Calculated properties

crystal  symmetry  case  functional  volume change [%]
trigonal SnZrHfO6  P3m1, No. 156  at 10 GPa  DFT-PBE  -4.080